Calculated properties

WCl5 adsorbed on α-cristobalite SiO2(101) with 2.4 OSiMe3 and 2.4 OH per nm², coverage 0.61 per nm², intact by HSE06-D3//r²SCAN+rVV10 (remark: not checked against measurements; distant slab atoms move, so it may depend on the cell's size; one of several forms of this termination) -> adsorption energy (negative if bound) -1.02 eV